Computed values

cubic ZrSrO3 (at 4.5 GPa) was studied in MACE-MPA-0 (machine-learned potential), where its shear modulus (Hill average) equals 93.09 GPa, its Young's modulus (Hill average) equals 237.2 GPa, its elastic constant C11 equals 353.4 GPa, its elastic constant C12 equals 86.05 GPa, its elastic constant C44 equals 72.81 GPa and its Poisson's ratio (Hill average) equals 0.274. Experiment gives ZrSrO3 (Pnma) at ambient pressure a Poisson's ratio of 0.25. Experiment gives ZrSrO3 (perovskite, Pnma) a Young's modulus of 169.5 GPa (ceramic, pressureless sintered, nanoindentation).

Ga3Al5N3As5 [Cm] was studied in PET-OMat-S (machine-learned potential), where its shear modulus (Hill average) equals 40.35 GPa, its Young's modulus (Hill average) equals 102.8 GPa, its Poisson's ratio (Hill average) equals 0.273, its longitudinal speed of sound in a polycrystal equals 5.578 km/s, its transverse speed of sound in a polycrystal equals 3.116 km/s and its elastic Debye temperature equals 387.1 K.